Computed values

compound & case & method & remark & result \\
\hline
the aqueous cleavage of the Si-O bond of SiF3-OSi(NH2)3 (a cluster model of silicon oxynitride) by water (helped by H3PO4) & 3 further explicit waters, etchant at 1 mol/L, associative path & ωB97M-V/SMD//B3LYP-D4 & this method missed its lab check; the change with temperature is unreliable & effective activation Gibbs energy at 80 °C (maximum rise above the lowest preceding minimum, reactants included) 34.0 kJ/mol; log₁₀(k_TST/s⁻¹) per bond (80 °C, [etchant] = 1 M) 7.8; effective activation Gibbs energy at 160 °C (maximum rise above the lowest preceding minimum, reactants included) 42.0 kJ/mol; log₁₀(k_TST/s⁻¹) per bond (160 °C, [etchant] = 1 M) 7.9 \\
the aqueous cleavage of the Si-Si bond of SiH(SiH3)2-SiH3 (a cluster model of silicon) by HF & 3 further explicit waters, etchant at 1 mol/L, direct path with no adduct & ωB97M-V/SMD//B3LYP-D4 & this method missed its lab check; the change with temperature is unreliable & effective activation Gibbs energy at 80 °C (maximum rise above the lowest preceding minimum, reactants included) 127.7 kJ/mol; log₁₀(k_TST/s⁻¹) per bond (80 °C, [etchant] = 1 M) -6.0 \\
Si-C bond-breaking step in the aqueous etch of Si(OH)3-CH3 (cluster model of an organosilicate low-k dielectric) by water aided by ethylenediamine & 3 additional explicit water molecules, 1 M etchant, associative mechanism & ωB97M-V/SMD//B3LYP-D4 & this method missed its lab check; the change with temperature is unreliable & effective activation Gibbs energy at 80 °C (maximum rise above the lowest preceding minimum, reactants included) 164.7 kJ/mol; log₁₀(k_TST/s⁻¹) per bond (80 °C, [etchant] = 1 M) -11.5 \\
the aqueous cleavage of the Ge-O bond of GeH(GeH3)2-OH (a cluster model of germanium) by H3PO4 & 3 further explicit waters, etchant at 1 mol/L, associative path & ωB97M-V/SMD//B3LYP-D4 & this method missed its lab check; the change with temperature is unreliable; rough, as its top isn't a saddle & effective activation Gibbs energy at 80 °C (maximum rise above the lowest preceding minimum, reactants included) 56.8 kJ/mol; log₁₀(k_TST/s⁻¹) per bond (80 °C, [etchant] = 1 M) 4.5; effective activation Gibbs energy at 160 °C (maximum rise above the lowest preceding minimum, reactants included) 71.5 kJ/mol; log₁₀(k_TST/s⁻¹) per bond (160 °C, [etchant] = 1 M) 4.3 \\
the aqueous cleavage of the Si-N bond of Si(NHSiH3)3-NH2 (a cluster model of silicon nitride) by water (helped by HF) & 3 further explicit waters, etchant at 1 mol/L, associative path & ωB97M-V/SMD//B3LYP-D4 & this method missed its lab check; the change with temperature is unreliable; ωB97M-V's Si-N barriers are far below those from measured etch rates & Gibbs free energy of activation ΔG‡ at 80 °C for the greatest climb from the reactants or any previously reached minimum (whether or not on the path) 82.4 kJ/mol; log₁₀(k_TST/s⁻¹) per bond (80 °C, [etchant] = 1 M) 0.7 \\
Si–H bond scission by OH⁻(aq) in the Si(OSiH3)2(SiH3)–H cluster representing the native oxide of Si & 3 additional explicit water molecules, 1 M etchant, associative mechanism & ωB97M-V/SMD//B3LYP-D4 & this method missed its lab check; the change with temperature is unreliable & effective activation Gibbs energy at 80 °C (maximum rise above the lowest preceding minimum, reactants included) 48.4 kJ/mol; log₁₀(k_TST/s⁻¹) per bond (80 °C, [etchant] = 1 M) 5.7 \\
rupture of the Si–N linkage of the Si(NH2)2-NH moiety in a ring-shaped silicon nitride model cluster, Si(NH2)2NH(SiH2NH)3, by HF in water & 3 additional explicit water molecules, 1 M etchant, associative mechanism & ωB97M-V/SMD//B3LYP-D4 & this method missed its lab check; the change with temperature is unreliable; probably overstates the barrier, as another protonated group would leave first; ωB97M-V's Si-N barriers are far below those from measured etch rates & effective activation Gibbs energy at 80 °C (maximum rise above the lowest preceding minimum, reactants included) 63.2 kJ/mol; log₁₀(k_TST/s⁻¹) per bond (80 °C, [etchant] = 1 M) 3.5 \\
aqueous reaction Si(NH2)(OH)2-N(SiH3)2 + F⁻ (Si–N cleavage, SiN_x cluster model) & 3 additional explicit water molecules, 1 M etchant, associative mechanism & ωB97M-V/SMD//B3LYP-D4 & this method missed its lab check; the change with temperature is unreliable; ωB97M-V's Si-N barriers are far below those from measured etch rates & effective activation Gibbs energy at 80 °C (maximum rise above the lowest preceding minimum, reactants included) 93.2 kJ/mol; log₁₀(k_TST/s⁻¹) per bond (80 °C, [etchant] = 1 M) -0.9 \\
aqueous cleavage of the Si-O bond of Si(CH3)3-OSi(CH3)2(OSi(CH3)3) by acid hydrolysis with H3O⁺ & 3 additional explicit water molecules, 1 M etchant, direct pathway without adduct formation & ωB97M-V/SMD//B3LYP-D4 & this method missed its lab check; the change with temperature is unreliable; probably too high, as the hydronium must stay beside the bond & effective activation Gibbs energy at 80 °C (maximum rise above the lowest preceding minimum, reactants included) 93.1 kJ/mol; log₁₀(k_TST/s⁻¹) per bond (80 °C, [etchant] = 1 M) -0.9; effective activation Gibbs energy at 160 °C (maximum rise above the lowest preceding minimum, reactants included) 105.8 kJ/mol; log₁₀(k_TST/s⁻¹) per bond (160 °C, [etchant] = 1 M) 0.2 \\
the aqueous cleavage of the Ge-O bond of Ge(OH)2F-OGe(OH)3 (a cluster model of GeO2) by HF2⁻ & 3 further explicit waters, etchant at 1 mol/L, associative path & ωB97M-V/SMD//B3LYP-D4 & this method missed its lab check; the change with temperature is unreliable & effective activation Gibbs energy at 80 °C (maximum rise above the lowest preceding minimum, reactants included) 33.5 kJ/mol; log₁₀(k_TST/s⁻¹) per bond (80 °C, [etchant] = 1 M) 7.9 \\
aqueous cleavage of the Si-Si bond of SiH2(OH)-SiH2CH3 (a cluster model of carbon-doped silicon) by F⁻ & 3 additional explicit water molecules, 1 M etchant, associative mechanism & ωB97M-V/SMD//B3LYP-D4 & this method missed its lab check; the change with temperature is unreliable & effective activation Gibbs energy at 80 °C (maximum rise above the lowest preceding minimum, reactants included) 92.1 kJ/mol; log₁₀(k_TST/s⁻¹) per bond (80 °C, [etchant] = 1 M) -0.8 \\
the aqueous cleavage of the In-O bond of In(OH)2(H2O)-OSn(OH)3 (a cluster model of an oxide of In, Ga, Zn or Sn, such as IGZO or ITO) by HF with H3O⁺ & 3 further explicit waters, etchant at 1 mol/L, its parts already together, a path on which the metal first binds the new group & ωB97M-V/SMD//B3LYP-D4 & this method missed its lab check; the change with temperature is unreliable; the metal has fewer neighbors than in many solids, so may react far more easily than its film; the metal may hold too few waters; ωB97M-V's barriers on metals are below measured ones; forms with a further bridge, which can be much lower, were left out & effective activation Gibbs energy at 80 °C (maximum rise above the lowest preceding minimum, reactants included) 58.0 kJ/mol; log10 of the Eyring rate constant per bond (s⁻¹) at 80 °C and 1 M preassociated etchant 4.3 \\
aqueous-phase scission of the silicon–oxygen bond in Si(OSiH3)2Cl-OSiH3 (a molecular model for SiO2) by the F⁻ ion & 3 additional explicit water molecules, 1 M etchant, associative mechanism & ωB97M-V/SMD//B3LYP-D4 & this method missed its lab check; the change with temperature is unreliable; a lower path may exist & effective activation Gibbs energy at 80 °C (maximum rise above the lowest preceding minimum, reactants included) 101.9 kJ/mol; log₁₀(k_TST/s⁻¹) per bond (80 °C, [etchant] = 1 M) -2.2 \\
aqueous cleavage of the Ge-Si bond of Ge(OSiH3)(SiH3)2-SiH3 (a cluster model of SiGe under its native oxide) by water & 3 additional explicit water molecules, pure water, direct pathway without an adduct & ωB97M-V/SMD//B3LYP-D4 & this method missed its lab check; the change with temperature is unreliable; ωB97M-V's barriers for Ge and SiGe are far above those from measured etch rates & effective activation Gibbs energy at 80 °C (maximum rise above the lowest preceding minimum, reactants included) 174.1 kJ/mol; lg(k/s⁻¹) per bond from Eyring theory in pure H2O at 80 °C -12.9; effective activation Gibbs energy at 160 °C (maximum rise above the lowest preceding minimum, reactants included) 187.2 kJ/mol; lg(k/s⁻¹) per bond from Eyring theory in pure H2O at 160 °C -9.6 \\
aqueous cleavage of the Si-O bond of SiF2-O in the ring SiF2O(SiH2O) (a cluster model of strained SiO2) by acid hydrolysis with H3O⁺ & 3 additional explicit water molecules, 1 M etchant, associative mechanism & ωB97M-V/SMD//B3LYP-D4 & this method missed its lab check; the change with temperature is unreliable; rough, as its top isn't a saddle; probably too high, as the hydronium must stay beside the bond & effective activation Gibbs energy at 80 °C (maximum rise above the lowest preceding minimum, reactants included) 46.9 kJ/mol; log₁₀(k_TST/s⁻¹) per bond (80 °C, [etchant] = 1 M) 5.9; effective activation Gibbs energy at 160 °C (maximum rise above the lowest preceding minimum, reactants included) 60.7 kJ/mol; log₁₀(k_TST/s⁻¹) per bond (160 °C, [etchant] = 1 M) 5.6 \\
reaction of OH⁻ with Ge(GeH3)(OH)2-H (a germanium cluster model) in water that breaks the Ge–H bond & 3 additional explicit water molecules, 1 M etchant, associative mechanism & ωB97M-V/SMD//B3LYP-D4 & this method missed its lab check; the change with temperature is unreliable; ωB97M-V's barriers for Ge and SiGe are far above those from measured etch rates & effective activation Gibbs energy at 80 °C (maximum rise above the lowest preceding minimum, reactants included) 106.1 kJ/mol; log₁₀(k_TST/s⁻¹) per bond (80 °C, [etchant] = 1 M) -2.8 \\